Compound; Space group; System; Functional; Remark; Result
ZnMg3C4N8; C2, #5; -; HSE06; -; volume 13.9 A^3/atom
Zr2Hf2S7Se; P3m1, #156; P_S (site 1 of 7), 1 of 28 replaced; rVV10; doubtful; "M_tot per cell 0.334 Bohr magnetons; maximum local spin moment 0.085 Bohr magnetons"
W4VSi10; Fmmm, #69; (010) surface plane, 7.8 Å thick film; r2SCAN+SOC; -; N(E) within ~0.2 eV of E_F 0.580 states/eV per atom
Sn2ZnAg6; Immm, #71; (110) surface plane, 11.4 Å thick film; PBEsol; -; N(E) within ~0.2 eV of E_F 0.373 states/eV per atom
RuAsO4; I41md; H substituting for O (next to 2 As and 1 Ru), 1 in 16; PBEsol; -; substitutional energy 2.50 eV
NbScGe; P4/nmm, #129; -; PBEsol; -; E_form -0.69 eV per atom
Pt3B; P6_322, #182; P_B, 1 of 6 replaced; HSE06; -; N(E) within ~0.4 eV of E_F 0.291 states/eV per atom
InTi2; P6_3/mmc, #194; (11-20) surface plane, 9.4 Å thick film; MGGAC; -; theoretical VBM–CBM gap 0.00 eV
Sc5Al3; C2/m; Zn substituting for Al (next to 12 Sc), 1 in 12; HSE06; -; substitutional energy 0.63 eV
Al3AuNiPdHf3; P3, #143; neutral Au_Al, 27-atom simulation cell; r2SCAN; -; N(E) within ~0.4 eV of E_F 0.524 states/eV per atom
Pt3NiSi4Ge4; P4/mmm, #123; -; MACE-MPA-0 (machine-learned potential); -; excess enthalpy over a mechanical mixture of P4/mmm NiSiGe and P4/mmm PtSiGe 5.591 meV atom⁻¹
Ga5Al3P6As2; Cm; Si substituting for P (site 4 of 6), 1 in 12; PET-MAD-S 1.6 (machine-learned potential); -; substitutional energy 1.63 eV
AlGa4Rh; I4/mcm, #140; -; PBEsol; -; N(E) within ~0.4 eV of E_F 0.355 states/eV per atom
VMoSe2Te2; Pm, #6; sheet, 2 monolayers; r2SCAN+rVV10; -; energy of cleavage 0.37 J/m2
HgCd4MgS6; Cm, #8; neutral Hg_Cd (site 1 of 4), 36-atom simulation cell; HSE06; -; "avg. 1NN radial relaxation around the defect (+ outward, − inward) 0.015 angstrom; maximum host-atom displacement 0.016 angstrom"
AuSrP; P-6m2, #187; -; HSE06; -; "N(E) within ~0.2 eV of E_F 0.153 states/eV per atom; mean magnitude of the group velocity on the Fermi surface 4.538 10⁵ m/s"
MoTaSe4; Cm, #8; sheet, 2 monolayers; HSE12s+SOC; -; theoretical direct band gap 0.213 eV
RaLi2GeTe2Se2; Fmm2, #42; -; HSE06; -; theoretical VBM–CBM gap 1.77 eV
Au5AgSb; P4/mmm; neutral Au vacancy (10-fold site), 28-atom cell, from the pure elements; PET-OMat-S (machine-learned potential); -; formation energy 0.27 eV
TiNb2N3; P-6m2; -; OFR2; -; N(E) within ~0.4 eV of E_F 0.365 states/eV per atom
Cu4ScMg; F-43m, #216; -; MS1; -; N(E) within ~0.4 eV of E_F 0.484 states/eV per atom
ZnHgSTe; P-4m2, #115; -; HSE06; -; "theoretical largest energy gap near the Fermi level 0.788 eV; theoretical E_gap (HOMO-LUMO) 0.788 eV"
ramsdellite TiO2; -; Y_Ti, 1 of 8 replaced; r2SCAN; -; "M_tot per cell 1 Bohr magnetons; maximum local spin moment 0.732 Bohr magnetons"
Hf2N2O; P2_1/m, #11; (010) surface plane, 6.8 Å thick film; HISS; -; theoretical direct band gap 3.571 eV
Mg2LaPd2; I4/mmm; (100) surface, 8.2 Å film; r2SCAN; -; surface energy σ 1.03 J/m2
ScPdSi; P31m; -; rev-vdW-DF2; -; N(E) within ~0.4 eV of E_F 0.546 states/eV per atom
AlAgSe2; P-4m2, #115; neutral Ag_Se, 32-atom simulation cell; PBEsol; doubtful: the moment doesn't fit the electron count, so bands are partly filled on this k-mesh; "M_tot per cell 0.842 Bohr magnetons; maximum local spin moment 0.089 Bohr magnetons"
MnTi6P2; P-62m, #189; -; HSE06; doubtful: it includes the strain energy of another functional's geometry; E_form -0.58 eV per atom
SnRh2Y; I4/mmm, #139; (100) surface plane, 8.9 Å thick film; HSE06; doubtful; work function φ 3.55 eV
CuBaAs; P2_13, #198; (001) surface plane, 16.5 Å thick film; r2SCAN; -; theoretical direct band gap 1.072 eV
Ag3PSe4; P-43n, #218; neutral O_i, pure-element reservoirs, 32-atom supercell; vdW-DF2; doubtful: it includes the strain energy of another functional's geometry; formation energy 0.82 eV
SnZn2SiN4; I-4, #82; Bi_Sn, 1 of 5 replaced; BLYP; -; "M_tot per cell 0.925 Bohr magnetons; maximum local spin moment 0.140 Bohr magnetons"